bare (110) face of RuAl, surface Ru atom (bonded to 6 Al and 4 Ru, and to 2 C of the adsorbate; 0.2 Å above the adsorbate-free surface's top heavy atom) beside intact adsorbed C2H4, surface coverage 1.00 nm⁻² / r2SCAN+rVV10 / min. Ru-Al bond distance 2.58 Å / largest bonded Ru–Al distance 2.72 Å / smallest bond length d(Ru–Ru) 2.88 Å / d_max(Ru–Ru) 3.11 Å / shortest surface–adsorbate Ru–C distance 2.15 Å / longest surface–adsorbate Ru–C bond 2.25 Å